Computed values

1. cubic tantalum manganese silicide TaMn2Si (110) surface [Fm-3m], 4.1-Å-thick slab: HISS (remark: doubtful) WF 4.37 eV
2. tetragonal titanium vanadium silicide Ti2VSi2 (100) surface [P4/mbm], 9.6-Å-thick slab: DFT-LDA (remark: doubtful) WF 4.28 eV